{"formula": "Ba3LaSb3 (barium lanthanum antimonide)", "sg": "R3c", "xc": "r²SCAN+rVV10", "volume [Å³ per atom]": 38.6}